* GaLiCl3Br [P1, #1]: DFT-PBEsol bulk elastic modulus 5 GPa